r2SCAN gives B at the fcc Ir Σ7 (321)[-111] symmetric tilt GB (Ir-site substitution, d = 0.6 Å from the GB plane, GB area per solute 0.83 nm²) (remark: this method missed its lab check; the solute relaxes over 1 Å off that site) a solute binding energy relative to an interstitial site in bulk Ir, negative if bound of -0.41 eV.